Simulation summary

Within HSE06 on r2SCAN+rVV10 geometries, antipolar orthorhombic Pbca Hf0.5Zr0.5O2 (clamped to the polar phase's (001) plane at -2% biaxial strain, in its own lowest orientation, one quasi-random Hf16Zr16O64 cell) (remark: not checked against measurements) is found to have a highest occupied state relative to that of the polar Pca2_1 film (anion alignment) of -0.15 eV and a CBO with respect to the polar Pca21 film, aligned at the anions of -0.25 eV.

ZrO2:Y (6.25 cat%) in the monoclinic P21/c phase with compensating V_O on 1.56% of sites (clamped to the polar phase's (001) plane at +2% biaxial strain, in its own lowest orientation, one quasi-random Zr30Y2O63 cell) was studied in HSE06 on r2SCAN+rVV10 geometries (remark: not checked against measurements), where its highest occupied state relative to that of the polar Pca2_1 film (anion alignment) equals 0.07 eV and its CBO with respect to the polar Pca21 film, aligned at the anions equals 0.35 eV.

Within HSE06 on r2SCAN+rVV10 geometries, polar orthorhombic (Pca21) HfO2 with Sr on 3.12% of the cation sites and compensating vacancies on 1.56% of the O sites (clamped to the polar phase's (001) plane at +3% biaxial strain, in its own lowest orientation, one quasi-random Hf31SrO63 cell) (remark: not checked against measurements) is found to have a highest occupied state relative to that of the polar Pca2_1 film (anion alignment) of -0.14 eV and a CBO with respect to the polar Pca21 film, aligned at the anions of 0.09 eV.

antipolar orthorhombic (Pbca) ZrO2 with Gd on 6.25% of the cation sites and compensating vacancies on 1.56% of the O sites (clamped to the polar phase's (111) plane at 0% biaxial strain, in its own lowest orientation, one quasi-random Zr30Gd2O63 cell) was studied in HSE06 on r2SCAN+rVV10 geometries (remark: not checked against measurements; 4f levels left out), where its highest occupied state relative to that of the polar Pca2_1 film (anion alignment) equals -0.11 eV and its CBO with respect to the polar Pca21 film, aligned at the anions equals -0.21 eV.

monoclinic (P21/c) ZrO2 with Ca on 3.12% of the cation sites and compensating vacancies on 1.56% of the O sites (clamped to the polar phase's (001) plane at +2% biaxial strain, in its own lowest orientation, one quasi-random Zr31CaO63 cell) was studied in HSE06 on r2SCAN+rVV10 geometries (remark: not checked against measurements), where its highest occupied state relative to that of the polar Pca2_1 film (anion alignment) equals 0.04 eV and its CBO with respect to the polar Pca21 film, aligned at the anions equals 0.27 eV.

monoclinic (P21/c) HfO2 (clamped to the polar phase's (111) plane at +1% biaxial strain, in its own lowest orientation) was studied in HSE06 on r2SCAN+rVV10 geometries (remark: not checked against measurements), where its highest occupied state relative to that of the polar Pca2_1 film (anion alignment) equals -0.18 eV and its CBO with respect to the polar Pca21 film, aligned at the anions equals -0.35 eV.

Within HSE06 on r2SCAN+rVV10 geometries, cerium-doped HfO2 in the polar Pca2_1 phase, Ce on 6.25% of cation sites (clamped to the polar phase's (111) plane at +3% biaxial strain, in its own lowest orientation, one quasi-random Hf30Ce2O64 cell) (remark: not checked against measurements) is found to have a highest occupied state relative to that of the polar Pca2_1 film (anion alignment) of 0.00 eV and a CBO with respect to the polar Pca21 film, aligned at the anions of 0.00 eV.

polar orthorhombic (Pca21) ZrO2 (clamped to the polar phase's (001) plane at -3% biaxial strain, in its own lowest orientation) was studied in HSE06 on r2SCAN+rVV10 geometries (remark: not checked against measurements), where its highest occupied state relative to that of the polar Pca2_1 film (anion alignment) equals -0.12 eV and its CBO with respect to the polar Pca21 film, aligned at the anions equals -0.12 eV.

polar orthorhombic (Pca21) HfO2 with Ti on 6.25% of the cation sites (clamped to the polar phase's (111) plane at -1% biaxial strain, in its own lowest orientation, one quasi-random Hf30Ti2O64 cell) was studied in HSE06 on r2SCAN+rVV10 geometries (remark: not checked against measurements), where its highest occupied state relative to that of the polar Pca2_1 film (anion alignment) equals 0.00 eV and its CBO with respect to the polar Pca21 film, aligned at the anions equals 0.00 eV.

antipolar orthorhombic Pbca Hf0.5Zr0.5O2 with a scandium cation fraction of 6.25% and a compensating oxygen-vacancy concentration of 1.56% of O sites (clamped to the polar phase's (111) plane at +2% biaxial strain, in its own lowest orientation, one quasi-random Hf15Zr15Sc2O63 cell) was studied in HSE06 on r2SCAN+rVV10 geometries (remark: not checked against measurements), where its highest occupied state relative to that of the polar Pca2_1 film (anion alignment) equals -0.07 eV and its CBO with respect to the polar Pca21 film, aligned at the anions equals 0.08 eV.

antipolar orthorhombic Pbca HfO2 with a calcium cation fraction of 3.12% and a compensating oxygen-vacancy concentration of 1.56% of O sites (clamped to the polar phase's (111) plane at -1% biaxial strain, in its own lowest orientation, one quasi-random Hf31CaO63 cell) was studied in HSE06 on r2SCAN+rVV10 geometries (remark: not checked against measurements), where its highest occupied state relative to that of the polar Pca2_1 film (anion alignment) equals -0.10 eV and its CBO with respect to the polar Pca21 film, aligned at the anions equals 0.11 eV.

P42/nmc-phase HfO2 whose cation sites are 6.25% Al and whose O sites are 1.56% vacant, the vacancies compensating the dopant (clamped to the polar phase's (001) plane at -2% biaxial strain, in its own lowest orientation, one quasi-random Hf30Al2O63 cell) was studied in HSE06 on r2SCAN+rVV10 geometries (remark: not checked against measurements; the tetragonal cell is distorted, and is tetragonal only on average), where its highest occupied state relative to that of the polar Pca2_1 film (anion alignment) equals -0.13 eV and its CBO with respect to the polar Pca21 film, aligned at the anions equals 0.21 eV.